[rev-vdW-DF2] decomposition of surface-bound MoO(OH) to surface-bound MoO and OH on silicon-terminated Mo3Si(110) (remark: this method missed its lab check): activation barrier from the adsorbed reactant = 0.83 eV
[rev-vdW-DF2] the reaction AlCpCl* → AlCl* + (Cp)* on Al/Ni-terminated NiAl(110) (remark: this method missed its lab check): activation barrier from the adsorbed reactant = 0.40 eV
[optB88-vdW//rev-vdW-DF2] the reaction Al(Me-amd)(C2H5)* → Al(C2H5)* + Me-amd* on Al/Rh-terminated RhAl(110), Me-amd: N,N'-dimethylacetamidinate (remark: the same calculation in rev-vdW-DF2 missed its lab check): activation barrier from the adsorbed reactant = 0.43 eV
[RPBE//rev-vdW-DF2] decomposition of chemisorbed or physisorbed CH3C(CH)O to surface-bound CH3CCH and O on Ni/Si-terminated NiSi(111): activation barrier from the adsorbed reactant = 1.28 eV
[RPBE//rev-vdW-DF2] CH3C(O)2CHC(CH3)O(ads) → CH3C(CH)O(ads) + CH3C(O)O(ads) on Cu(111): activation barrier from the adsorbed reactant = 0.36 eV
[r2SCAN+rVV10//rev-vdW-DF2] reaction CH3C* → CH2C* + H* on Si-terminated ZrSi2(021) (axes c < a < b) (remark: the same calculation in rev-vdW-DF2 missed its lab check): activation barrier from the adsorbed reactant = 0.92 eV
[r2SCAN+rVV10//rev-vdW-DF2] the reaction cyclo[C(CH3)(O)CHCHCHCHCH]* → CH3C(O)CHCHCHCHCH* on Mo(110) (remark: the same calculation in rev-vdW-DF2 missed its lab check): activation barrier from the adsorbed reactant = 0.45 eV
[RPBE//rev-vdW-DF2] reaction Cu(dmap)2* → Cu(CH3N(CH3)CH2C(CH3)O)(dmap)* + H* on Al-terminated θ-CuAl2(001) precovered with 21.9 Cu per nm², 1.83 nm² cell, dmap: 1-dimethylamino-2-propoxide (remark: the surface itself rearranges; a bond is so stretched that an adsorbate may be little more than its pieces; the layer has a lower arrangement that the search missed; the barrier may be far too high, as the path may not begin at the reactant's lowest pose; the layer rearranges into a lower form than its reference; the layer is metastable): activation barrier from the adsorbed reactant = 1.22 eV